With r²SCAN, we obtain for Li2CrBr4 (C2/m) (+1.6% biaxial strain in the (010) plane) a largest spin moment on one atom of 3.787 μB, an energy relative to the unstrained cell of 1.260 meV/atom and a mean in-plane stress, positive in tension of 0.570 GPa.
With r2SCAN+rVV10, we obtain for CuNCO (Cm) a density of 3.510 g/cm³, a mean distance to the nearest neighbour of 1.370 Å, a lattice constant b of 11.27 Å, a lattice constant c of 5.583 Å, a β of the conventional cell of 92.35 ° and a mean distance from the Cu site to its first shell of neighbours of 1.940 Å.